According to DFT-PBE, AlAs2Co2Cu2Ga (Pm, monoclinic) ((100)-plane biaxial strain: +1.2%) has an average volume per atom of 14 Å^3/atom.
According to MACE-MPA-0 (machine-learned potential), skutterudite FeSb3 (uniaxial strain ∥ [111]: -0.8%) has an average volume per atom of 24 Å^3/atom.
According to DFT (r2SCAN), Mg5S4Se4Zn3 (Cm, monoclinic) has an average volume per atom of 23 Å^3/atom.
At the r2SCAN+D4 level, Bi3SbSe3Te3 (R3m, rhombohedral) shows an average volume per atom of 32 Å^3/atom.
At the rev-vdW-DF2 level, YZn2 (Fd-3m, cubic) shows an average volume per atom of 19 Å^3/atom.
At the DFT (r2SCAN) level, GaIn2P3 (I-4m2, tetragonal) ((001)-plane biaxial strain: -3%) shows an average volume per atom of 23 Å^3/atom.
According to SevenNet-0 (machine-learned potential), GaO6SiTa (P42nm, tetragonal) (7.5 GPa) has an average volume per atom of 10 Å^3/atom.
At the GFN1-xTB (tight binding) level, Ge5Sn3 (Pm, monoclinic) shows an average volume per atom of 27 Å^3/atom.